Computed values

the gas-phase dissociation SbH(NHMe)2⁺ → SbH(NHMe) + NHMe⁺ (rearranged) by ωB97M-V//ωB97X-D3(BJ) (remark: not checked against measurements) -> dissociation energy at 0 K 0.64 eV
the gas-phase dissociation SnF4(OMe2)⁻ (in loosely held pieces) → SnF3(OMe2)⁻ (as loosely held pieces) + F by ωB97M-V//ωB97X-D3(BJ) (remark: not checked against measurements) -> dissociation energy at 0 K 2.79 eV
the gas-phase dissociation SnCl2(NH2)2⁺ → SnCl(NH2)2 + Cl⁺ by ωB97M-V//ωB97X-D3(BJ) (remark: not checked against measurements) -> dissociation energy at 0 K 7.48 eV
WH₂Cl⁻(g) → WH₂(g) + Cl⁻(g) by ωB97M-V//ωB97X-D3(BJ) (remark: not checked against measurements) -> dissociation energy at 0 K 2.45 eV
fragmentation of gas-phase BH(OH)₂⁺ to OH⁺ and neutral BH(OH) by ωB97M-V//ωB97X-D3(BJ) (remark: not checked against measurements) -> dissociation energy at 0 K 8.23 eV
O loss from RhOF₂⁺ to give RhF₂⁺ in the gas phase by ωB97M-V//ωB97X-D3(BJ) (remark: not checked against measurements; unsure, as CCSD(T) disagrees; a ground state's spin is unsure) -> dissociation energy at 0 K 2.09 eV
GaCl₂⁺ + AsH₃ dissociation channel of isolated GaCl₂(AsH₃)⁺ by ωB97M-V//ωB97X-D3(BJ) (remark: not checked against measurements) -> dissociation energy at 0 K 1.67 eV
gas-phase dissociation Hguan⁺ → CH3CHNHC(N(CH3)2)NCH(CH3)2⁺ + CH3, parent molecule: N,N'-diisopropyl-N'',N''-dimethylguanidine by ωB97M-V//ωB97X-D3(BJ) (remark: not checked against measurements) -> dissociation energy at 0 K 1.82 eV
the gas-phase dissociation Si(tBu)F2⁺ → SiF2 + tBu⁺ by ωB97M-V//ωB97X-D3(BJ) (remark: not checked against measurements; unsure, as CCSD(T) disagrees) -> dissociation energy at 0 K 0.67 eV
gas-phase dissociation Co(OAc)2⁻ (rearranged) → Co(OAc)⁻ (rearranged) + OAc by ωB97M-V//ωB97X-D3(BJ) (remark: not checked against measurements) -> dissociation energy at 0 K 4.84 eV
gas-phase dissociation SiMe3(CF3)⁺ → SiMe2(CF3)⁺ + CH3 by ωB97M-V//ωB97X-D3(BJ) (remark: not checked against measurements) -> dissociation energy at 0 K 1.45 eV
gas-phase process BCl₂(OH₂)⁻ → BCl₂⁻ + H₂O (parent anion made up of loosely bound fragments) by ωB97M-V//ωB97X-D3(BJ) (remark: not checked against measurements) -> dissociation energy at 0 K 0.56 eV
gas-phase dissociation AlH2(NMe2)⁺ → AlH2⁺ + NMe2 by ωB97M-V//ωB97X-D3(BJ) (remark: not checked against measurements) -> dissociation energy at 0 K 2.98 eV
gas-phase dissociation TiCpMe3⁺ (rearranged) → TiMe3⁺ + Cp by ωB97M-V//ωB97X-D3(BJ) (remark: not checked against measurements) -> dissociation energy at 0 K 4.37 eV
the gas-phase dissociation RhF3⁺ → RhF2 + F⁺ by ωB97M-V//ωB97X-D3(BJ) (remark: not checked against measurements; a ground state's spin is unsure) -> dissociation energy at 0 K 8.19 eV
gas-phase dissociation GaH3(C2H4)⁺ (rearranged) → GaH3 + C2H4⁺ by ωB97M-V//ωB97X-D3(BJ) (remark: not checked against measurements) -> dissociation energy at 0 K 2.61 eV
gas-phase dissociation GeH3(OSiMe3)⁻ → GeH2(OSiMe3)⁻ + H by ωB97M-V//ωB97X-D3(BJ) (remark: not checked against measurements; the ion is at best metastable) -> dissociation energy at 0 K 0.99 eV
the gas-phase dissociation SiMe2Et⁺ → SiMeEt⁺ + CH3 by ωB97M-V//ωB97X-D3(BJ) (remark: not checked against measurements) -> dissociation energy at 0 K 4.23 eV
MnCl(CO)₄⁺ + CO dissociation channel of isolated MnCl(CO)₅⁺ by ωB97M-V//ωB97X-D3(BJ) (remark: not checked against measurements; far from the other functionals; the double hybrid and the other functionals disagree; a ground state's spin is unsure) -> dissociation energy at 0 K 0.10 eV
SnH₂(SiH₃)⁻(g) → SnH(SiH₃)⁻(g) + H(g) by ωB97M-V//ωB97X-D3(BJ) (remark: not checked against measurements) -> dissociation energy at 0 K 2.73 eV
the gas-phase dissociation BCl2(OiPr)⁺ → BCl2⁺ + OiPr by ωB97M-V//ωB97X-D3(BJ) (remark: not checked against measurements) -> dissociation energy at 0 K 2.79 eV
gas-phase dissociation Ru(CO)3(NCMe)⁺ → Ru(CO)2(NCMe)⁺ + CO, NCMe: acetonitrile by ωB97M-V//ωB97X-D3(BJ) (remark: not checked against measurements; far from the other functionals) -> dissociation energy at 0 K 1.45 eV
gas-phase dissociation GeMe2I2⁺ (rearranged) → GeMeI2⁺ + CH3 by ωB97M-V//ωB97X-D3(BJ) (remark: not checked against measurements) -> dissociation energy at 0 K 1.70 eV
the gas-phase dissociation IrF(CO)⁻ → Ir(CO)⁻ + F by ωB97M-V//ωB97X-D3(BJ) (remark: not checked against measurements; unsure, as CCSD(T) disagrees; includes a large, rough spin-orbit shift) -> dissociation energy at 0 K 6.30 eV